Computed values

Within r2SCAN, interstitial copper at the 90° Shockley partial with an phosphorus core in indium monophosphide in F$\bar{4}$3m (Burgers vector 1/6⟨112⟩, line along ⟨110⟩, glide plane (111), core structure: glide set, with the double-period reconstruction, one defect per 16.7 Å of line) (remark: this method missed its lab check in Si; includes the potential of a charged line, which depends on the cell) is found to have a binding energy to the dislocation (positive if they attract, Fermi level 0.49 eV above the valence band) of 0.45 eV and a binding energy to the dislocation (positive if they attract, Fermi level 1.03 eV above the valence band) of 1.62 eV.
An O atom (neighbours Ga at 1.85 Å (which has 4 O), Ga at 1.87 Å (4 O), Ga at 2.01 Å (5 O); 1.96 Å from the defect) at an O vacancy with one H 3.4 Å away (charge +1; as H on metal; the missing O was bonded to 1 In and 3 Ga; the metals nearest to the vacant site are Ga at 1.8 Å, Ga at 2.0 Å, Ga at 2.2 Å, In at 2.7 Å and Ga at 3.3 Å) in amorphous indium gallium oxide with an atomic In:Ga ratio of 1:2 was studied in LAK on r2SCAN geometries (remark: such values missed their lab check; a learned potential made the glass), where its quadrupole coupling C_Q of ¹⁷O equals 5.93 MHz and its field-gradient asymmetry η equals 0.21.
Ti incorporated on the Hf sublattice next to Al incorporated on the Hf sublattice in baddeleyite-type hafnium dioxide (charge 0, spin 1/2, about C1 symmetry, nucleus: Al with 6 O at 1.85 to 2.10 Å, part of the defect, 2.1 Å from the atom with the most spin) was studied in HSE06 (remark: a lower, rearranged state exists), where its quadrupole coupling eQVzz/h of ²⁷Al equals 6.70 MHz, its field-gradient asymmetry η equals 0.48, its net spin on the atom (in its Voronoi cell) equals -0.007 electrons, its net s spin on the atom (in its PAW sphere) equals -0.002 electrons, its net p spin on the atom (in its PAW sphere) equals -0.003 electrons and its net d spin on the atom (in its PAW sphere) equals -0.001 electrons.
Within r2SCAN on HSE06 geometries, C incorporated on the O sublattice next to Al incorporated on the Zr sublattice in monoclinic zirconium oxide in P2$_{1}$/c (charge +2, spin 1/2, on the O site with 3 Zr at a mean 2.09 Å, about C1 symmetry, nucleus: O with 1 C at 1.34 Å and 2 Zr at 2.10 to 2.36 Å, 1.34 Å from the atom with the most spin) is found to have a quadrupole coupling eQVzz/h of ¹⁷O of -6.85 MHz and a net spin on the atom (in its Voronoi cell) of 0.105 electrons.
Within PBE0-D3(BJ)/SMD//B3LYP-D4 with 12 explicit outer waters, the solution equilibrium [Cd(C$_{2}$H$_{7}$NO)(H$_{2}$O)$_{4}$]^2+ + H$_{2}$O <=> [Cd(C$_{2}$H$_{7}$NO)(OH)(H$_{2}$O)$_{4}$]^+ + H^+ (water as solvent) (ligand, in any protonation state: ethanolamine) (remark: the same calculation in ωB97M-V/SMD missed its lab check; the method's mean absolute error on like measurements is 2.2 log units) is found to have a pKa at 25 °C of 9.3.
the short-circuited Pt/PbTiO$_{3}$/Pt heterostructure (tetragonal P4mm film, all layers (001)-oriented) (film of 17 cation planes ending in TiO$_{2}$, fcc Pt taking the film's in-plane lattice, abrupt single-domain model, one complete Al layer replacing the outermost cations at the top interface, top interface at the head of P, planes counted from the tail-end interface) was studied in r2SCAN+rVV10 (remark: not checked against measurements), where its density of states at the Fermi level in cation plane 7 equals 2.6e-06 per eV per cation, its density of states at the Fermi level in cation plane 8 equals 1.9e-06 per eV per cation, its density of states at the Fermi level in cation plane 9 equals 2.9e-06 per eV per cation, its density of states at the Fermi level in cation plane 10 equals 1.6e-05 per eV per cation, its density of states at the Fermi level in cation plane 11 equals 0.00016 per eV per cation and its density of states at the Fermi level in cation plane 12 equals 0.00016 per eV per cation.
the reaction Al(CH3)* + H* → Al* + CH4* on Al/Cu-terminated θ-CuAl2(101) was studied in r2SCAN+rVV10//rev-vdW-DF2 (remark: this method puts whole depositions too far uphill), where its reaction energy (each species adsorbed separately) equals 0.11 eV.
A C atom (bonded to H, 2 C and Pt) of intact adsorbed Pt(MeCp)Me3 on clean Co(0001) (areal coverage of 1.19 per square nanometer) was studied in r2SCAN ΔSCF on r2SCAN+rVV10 geometries (remark: not checked against measurements; at best metastable, as a reacted form is lower), where its core-level C 1s binding-energy shift (relative to C bonded to H, 2 C and Pt in gaseous Pt(MeCp)Me3, 1.43, 1.43 and 2.33 Å from its heavy neighbours, after adding the adsorbate-free surface's work function) equals -0.11 eV, its initial-state part of the C 1s shift (relative to C bonded to H, 2 C and Pt in gaseous Pt(MeCp)Me3, 1.43, 1.43 and 2.33 Å from its heavy neighbours, after adding the adsorbate-free surface's work function) equals 1.85 eV and its final-state (screening) part of the C 1s shift (relative to C bonded to H, 2 C and Pt in gaseous Pt(MeCp)Me3, 1.43, 1.43 and 2.33 Å from its heavy neighbours, after adding the adsorbate-free surface's work function) equals -1.96 eV.
Within RPBE ΔSCF on r2SCAN+rVV10 geometries, a Hf atom (in C13H17HfO; bonded to O and 10 C, and to O of the surface) of reacted Hf(MeCp)2Me(OMe) (split into C13H17HfO (on Mo and O) and CH3 (on Mo)) on Mo(110)-(2×1)-O (θ = 1/2, 3-fold hollow sites) (areal coverage of 0.55 per square nanometer) (remark: its lab check passed, but had no case like this; its calibration, in a metal, may not carry over; other products may be lower; less sure for a transition metal in a compound) is found to have a core-level Hf 4f7/2 binding energy (from the Fermi level, calibrated to one measured line) of 16.06 eV.
Within RPBE//rev-vdW-DF2, the reaction Si2H6* → 2 SiH3* on Ni/Si-terminated NiSi(111) precovered with 1.9 Me-amd per nm² (1.54 nm² cell, Me-amd: N,N'-dimethylacetamidinate) (remark: not checked against measurements; an adsorbed state may be short-lived; the layer rearranges into a higher form than its reference, and a lower one may exist; the search may have missed a lower arrangement of the layer) is found to have a reaction energy (each species adsorbed separately) of -2.58 eV.
Ga incorporated on the Ti sublattice next to Al incorporated on the Ti sublattice in rutile titanium(IV) oxide in P4$_{2}$/mnm (q = -2) was studied in r2SCAN (remark: such values missed their lab check), where its initial-state O 1s binding-energy shift from the perfect crystal (mean over 2 atoms 1.3 Å from the defect's centre) equals -0.35 eV, its initial-state O 1s binding-energy shift from the perfect crystal (mean over 2 atoms 2.4 Å from the defect's centre) equals -0.12 eV, its initial-state O 1s binding-energy shift from the perfect crystal (mean over 2 atoms 2.5 Å from the defect's centre) equals 0.00 eV, its initial-state O 1s binding-energy shift from the perfect crystal (mean over 2 atoms 3.2 Å from the defect's centre, the lower in value of 2 sorts there) equals -0.24 eV and its initial-state O 1s binding-energy shift from the perfect crystal (mean over 2 atoms 3.2 Å from the defect's centre, the higher in value of 2 sorts there) equals -0.14 eV.
the reaction of the F⁻ anion with the silicon nitride model compound Si(OH)$_{3}$-NHSiH$_{3}$ to break the Si–N bond under aqueous conditions (associative attack at 1 molar etchant, with 2 more water molecules included explicitly) was studied in r2SCAN-D4/SMD//B3LYP-D4 (remark: this method missed its lab check; the change with temperature is unreliable; ωB97M-V's Si-N barriers are far below those from measured etch rates), where its log10 of the Eyring rate per bond in s⁻¹ (80 °C, 1 mol/L of etchant) equals 5.4.